DFT results

Within DFT (r2SCAN), Zn at the (10-13)[1-210] symmetric tilt grain boundary of hcp Ru (replacing the most tightly squeezed ruthenium atom, one solute atom for every 0.67 nm²) (remark: this method missed its lab check) is found to have an E_seg vs. substitutional solute in bulk Ru (E_seg < 0: segregation favored) of -0.51 eV.